First-principles data

Calculations on the elementary step cyclo[C(CH₂CH₃)(O)CHCHCHCH]* → (EtCp)* + O* over Ru(101̄5) with harmonic transition-state theory on rev-vdW-DF2 (remark: this method missed its lab check on barriers) yield a log10 k_fwd (s⁻¹) at 200 °C of 11.5, a log10 k_fwd (s⁻¹) at 300 °C of 11.8, a log10 k_fwd (s⁻¹) at 400 °C of 12.0 and a log10(k_rev/s⁻¹) at 300 °C, per site at unit coverages of -1.7.
With harmonic transition-state theory on RPBE//rev-vdW-DF2, we obtain for the reaction Al(N(CH3)2)(CH3)2* → Al(N(CH3)2)(CH3)* + CH3* on Mo(321) a log10 k_fwd (s⁻¹) at 200 °C of 13.0, a log10 k_fwd (s⁻¹) at 300 °C of 13.0, a log10 k_fwd (s⁻¹) at 400 °C of 13.1, a log10(k_rev/s⁻¹) at 300 °C, per site at unit coverages of 5.7 and a log10 of the reactive sticking coefficient at 300 °C of 0.0.
With harmonic transition-state theory on r2SCAN+rVV10//rev-vdW-DF2, we obtain for the reaction Al(C₂H₅)* + H* → Al* + C₂H₆* on Al/Sc-terminated Al₃Sc(111) (remark: the same calculation in rev-vdW-DF2 missed its lab check on barriers) a log10 of the forward rate coefficient in s⁻¹ per surface site at 200 °C, for unit coverages of the reactants of -7.4, a log10 of the forward rate coefficient in s⁻¹ per surface site at 300 °C, for unit coverages of the reactants of -3.8, a log10 of the forward rate coefficient in s⁻¹ per surface site at 400 °C, for unit coverages of the reactants of -1.2 and a log10(k_rev/s⁻¹) at 300 °C, per site at unit coverages of -2.0.
With harmonic transition-state theory on rev-vdW-DF2, we obtain for scission of surface-bound CH₂C into surface-bound CH₂ and a carbon adatom on the Si termination of Mo₅Si₃(110) (remark: this method missed its lab check on barriers; the barrier may be too low, as DFT didn't follow the whole path) a log10 k_fwd (s⁻¹) at 200 °C of -4.1, a log10 k_fwd (s⁻¹) at 300 °C of -1.1, a log10 k_fwd (s⁻¹) at 400 °C of 1.0 and a log10(k_rev/s⁻¹) at 300 °C, per site at unit coverages of 5.4.